DFT results

- V-Au compound VAu (Cmmm): AM05 DOS within ~0.2 eV of EF 1.131 states/eV per atom, average Fermi velocity 2.497 10⁵ m/s
- V-Mn compound V₃Mn (Cmmm): HSE03 DOS within ~0.2 eV of EF 0.793 states/eV per atom, average Fermi velocity 4.496 10⁵ m/s
- Co4ZrTaSi4 (Cmmm), -1.6% biaxial strain in the (001) plane: HSE DOS within ~0.2 eV of EF 0.283 states/eV per atom, strain energy per atom 10.42 meV atom⁻¹, mean in-plane stress σ∥ (positive = tensile) -8.466 GPa
- InGa3AsBi3 (R3m): optB88-vdW DOS within ~0.2 eV of EF 0.134 states/eV per atom
- La-Ag compound LaAg (Pm-3m), constrained to the LaIn lattice: SCAN DOS within ~0.2 eV of EF 0.745 states/eV per atom, average Fermi velocity 5.702 10⁵ m/s
- Ta-Pd compound TaPd₅ (Cmmm), ε_biax = +0.8% in the (010) plane: HSE DOS within ~0.2 eV of EF 0.360 states/eV per atom, strain energy per atom 1.536 meV atom⁻¹, mean in-plane stress σ∥ (positive = tensile) 1.973 GPa
- La2SbTe (P4/mmm): HSE DOS within ~0.2 eV of EF 0.340 states/eV per atom, average Fermi velocity 7.910 10⁵ m/s
- Y-Pt-Au compound YPtAu₂ (P4/mmm): WC+SOC DOS within ~0.2 eV of EF 0.666 states/eV per atom, average Fermi velocity 4.424 10⁵ m/s
- MoPt2-type Pt₂W: AM05 DOS within ~0.2 eV of EF 0.545 states/eV per atom, average Fermi velocity 5.727 10⁵ m/s
- A15 AuTa₃, ε_[001] = -0.5%, uniaxial: r²SCAN DOS within ~0.2 eV of EF 1.386 states/eV per atom, strain energy per atom 0.496 meV atom⁻¹, tension-positive uniaxial stress -1.805 GPa
- WNbSe₂Te₂ (P3m1): vdW-DF DOS within ~0.2 eV of EF 0.605 states/eV per atom
- Pt-Co-Al compound Pt₂CoAl₃ (P4/mmm), ε_[110] = -0.75%, uniaxial: AM05 DOS within ~0.2 eV of EF 0.500 states/eV per atom
- Sc-Au-Al compound ScAu₂Al (Fm-3m): SCAN DOS within ~0.2 eV of EF 0.415 states/eV per atom, average Fermi velocity 7.885 10⁵ m/s
- D019 GaFe₃ (P6₃/mmc), ε_biax = -0.8% in the (10-10) plane: HSE DOS within ~0.2 eV of EF 0.386 states/eV per atom, spin polarisation in the vicinity of the Fermi level -30.34 %, maximum local spin moment 3.080 μ_B; vs measured: unstrained GaFe3 (Fm-3m): ordered moment = 2.18 μB (for Fe, 298 K, site D)
- VSn2S5Se (P3m1), on the lattice of ZrSn2S5Se: BEEF-vdW (remark: doubtful: it relaxed to a cell whose proportions differ from the given one's by over 8%) DOS within ~0.2 eV of EF 0.412 states/eV per atom, spin polarisation in the vicinity of the Fermi level 92.44 %, maximum local spin moment 1.393 μ_B
- TaVN₂ (tantalum vanadium nitride) (Pmma): LDA (VWN) DOS within ~0.2 eV of EF 0.370 states/eV per atom
- dinickel boride (I4/mcm), ε_[001] = -1.2%, uniaxial: HISS DOS within ~0.2 eV of EF 0.343 states/eV per atom, strain energy per atom 1.285 meV atom⁻¹, tension-positive uniaxial stress -3.800 GPa
- Mo-Ir compound MoIr (P4/mmm): GGA-PBEsol DOS within ~0.2 eV of EF 0.516 states/eV per atom, average Fermi velocity 7.418 10⁵ m/s
- Mn-Os-Al compound MnOsAl (P4/nmm), +2% [100] uniaxial strain, lateral dimensions fixed: r²SCAN DOS within ~0.2 eV of EF 0.834 states/eV per atom, strain energy per atom 6.118 meV atom⁻¹, tension-positive uniaxial stress 7.629 GPa
- L12 Pt3Ag (Pm-3m): GGA-PBEsol (remark: doubtful) DOS within ~0.2 eV of EF 0.913 states/eV per atom
- lead(IV) sulfide (R-3m): mTASK DOS within ~0.2 eV of EF 0.350 states/eV per atom
- LaNiCuGa (R3m): WC DOS within ~0.2 eV of EF 0.709 states/eV per atom, average Fermi velocity 3.877 10⁵ m/s
- Au-Ni-Sn compound Au₂NiSn (P4/mmm): MS-B86bl DOS within ~0.2 eV of EF 0.615 states/eV per atom, average Fermi velocity 5.298 10⁵ m/s
- Cd4SeTe3 (P4/mmm): DFT-LDA DOS within ~0.2 eV of EF 0.422 states/eV per atom
- Pt-Hg compound Pt₃Hg₂ (P-3m1): HISS DOS within ~0.2 eV of EF 0.427 states/eV per atom
- Hf₂PtSi₂ (hafnium platinum silicide) (Immm): GGA-PBEsol DOS within ~0.2 eV of EF 0.495 states/eV per atom, G_VRH 103.8 GPa, VRH Young's modulus 262.6 GPa, VRH Poisson's ratio 0.264, aggregate compressional wave velocity VP 5.103 km s⁻¹, S-wave velocity of the polycrystalline material 2.888 km s⁻¹
- Ge₆SiC (P3m1): r²SCAN DOS within ~0.2 eV of EF 0.059 states/eV per atom
- Mg-Hf-Zn-Ga compound MgHfZnGa (Pmmm): r²SCAN DOS within ~0.2 eV of EF 0.316 states/eV per atom, average Fermi velocity 6.636 10⁵ m/s
- Sn2GeSiAs4 (I-42m): r²SCAN DOS within ~0.2 eV of EF 0.361 states/eV per atom
- ZrTaAlC (zirconium tantalum aluminum carbide) (P6₃mc), constrained to the TiTaAlC lattice: r²SCAN DOS within ~0.2 eV of EF 0.287 states/eV per atom
- VNb₂N₃ (vanadium niobium nitride) (Cm), constrained to the TaNb₂N₃ lattice: BEEF-vdW DOS within ~0.2 eV of EF 0.157 states/eV per atom
- TaFe2Ni (P4/mmm), at 2.5 GPa: AM05 DOS within ~0.2 eV of EF 0.855 states/eV per atom, average Fermi velocity 2.963 10⁵ m/s, spin polarisation in the vicinity of the Fermi level -39.83 %, maximum local spin moment 1.431 μ_B